Calculated properties

Compound, System, Functional, Remark, +2/+1 trap level above the valence band edge of 4H-SiC [eV], +1/0 trap level above the valence band edge of 4H-SiC [eV]
"O_i near the SiO2/4H-SiC interface, polar (0001) and (000-1) faces", "2.2 Å into the 4H-SiC from interface 2, the C face, (000-1), of 4H-SiC against SiO2, bonded to 3 Si at charge +2, bonded to 1 C + 2 Si at charge -2", TASK, one site in one model; includes a wider rearrangement of the stack; involves a charge that breaks a bond of the interface's own; the defect moves or rebonds away from this site; its depth differs with its charge; the same calculation in HSE06 missed its lab check, 0.61, 1.56